DFT results

HSE run on HfVPt2 [#74] finished: heat of formation = -0.67 eV per atom
r2SCAN+rVV10 run on Bi2In2STe5 [R3m] finished: heat of formation = -0.34 eV per atom
HSE run on Y3AlN4 [#160] finished: heat of formation = -1.34 eV per atom
BLYP run on AuPt2Zn [#119] (remark: doubtful: it includes the strain energy of another functional's geometry) finished: heat of formation = -0.11 eV per atom
RPA@r2SCAN run on BSi2As [#122] finished: heat of formation = -0.10 eV per atom
GGA-PBEsol run on MgIn8 [#139] finished: heat of formation = -0.02 eV per atom
r2SCAN+rVV10+SOC run on Cs4Au2SbP [Amm2] finished: heat of formation = -0.61 eV per atom
PET-OMat-S (machine-learned potential) run on Ti4LiCu [#65] finished: heat of formation = 0.02 eV per atom
SCAN run on Y4S2TeSeH4 [C2/m] (remark: doubtful: it includes the strain energy of another functional's geometry) finished: heat of formation = -1.60 eV per atom
r2SCAN+D3(BJ)-ATM run on SrCaO2 [P4/mmm] finished: heat of formation = -3.11 eV per atom
r2SCAN-L run on Mg3SeO2 [#36] finished: heat of formation = -2.29 eV per atom
MS-B86bl run on TiNi [#129] finished: heat of formation = -0.29 eV per atom; vs measured: TiNi (B2, Pm-3m): formation enthalpy -67 kJ/mol
PET-OMat-S (machine-learned potential) run on Pt10CuNi [Imm2] finished: heat of formation = 0.01 eV per atom
GGA-PBEsol run on KBiF4 [P4/mmm] finished: heat of formation = -2.63 eV per atom
LAK run on MgNbOsGa [#216] finished: heat of formation = -0.34 eV per atom
GGA-PBEsol run on Sr2AuP [#160] finished: heat of formation = -0.81 eV per atom